{"compound": "HfZr3C4", "space_group": "Pm-3m", "method": "PBE", "remark": "doubtful: it includes the strain energy of another functional's geometry", "mixing energy relative to HfC and ZrC in the Fm-3m structure [meV per atom]": 1.969}
{"compound": "HfZrC2", "space_group": "P4/mmm, tetragonal", "method": "r²SCAN+rVV10", "remark": "doubtful: it includes the strain energy of another functional's geometry", "mixing energy relative to HfC and ZrC in the Fm-3m structure [meV per atom]": 5.992}